First-principles data

Crystal & Symmetry & Theory & Density of states within about 0.2 eV of the Fermi level [states/eV per atom] \\
\hline
Ni3In2 & P-3m1 & MS2 & 0.784 \\